Calculated properties

At the r²SCAN level, the O-decorated Σ9 (114)[1-10] symmetric tilt grain boundary in bcc Mo (interstitial, 4.75 solute atoms/nm²) shows a minimum O-Mo distance of 2.07 Å, a q_Bader(O solute) of -1.23 e and an increase in normal expansion over the pure, solute-free grain boundary of 0.26 Å.

At the r²SCAN with HSE06 band edges level, substitutional Re on the Si site (Re_Si) in 4H-SiC (substitution at the 2b Wyckoff site, 4-fold coordinated by carbon, mean distance 1.89 Å, chemical potentials set to those of the pure elements) (remark: not checked against measurements) shows a defect formation energy E^f for a mid-gap Fermi level of 4.43 eV and a defect charge state q (E_F at midgap) of 1 e.

At the r²SCAN+rVV10 on rev-vdW-DF2 geometries level, an ordered monolayer of the sulfonic acid C8H18O3S (R-SO3H → RSO3* + H*, R = octyl, H* on a surface anion) on α-Al2O3 (surface orientation (0001), no adsorbates) (2.56 molecules/nm², 1 per cell) (remark: this kind of calculation missed its lab check; such changes were mostly too negative) shows a change in work function after coating, taken as the vacuum-level step with band bending neglected of -0.28 eV.

According to HSE06 on r²SCAN geometries, an O atom (bonded to 3 In and 1 Ga; 2.87 Å from the defect) at interstitial H (charge +1; as a hydroxyl; nearest metals Ga at 2.4 Å, In at 2.6 Å, In at 2.6 Å, In at 2.9 Å and Ga at 3.2 Å) in amorphous phase of In-Ga-Zn-O with 4:1:1 cation stoichiometry (remark: such values missed their lab check; a learned potential made the glass) has a ¹⁷O C_Q of -3.79 MHz.